First-principles data

With PBE+D3(BJ), we obtain for a sheet of Cd3HgCl5Br3 (space group Cm) (1 layer) a hole eff. mass (directional harmonic avg.) of 0.904 m_e.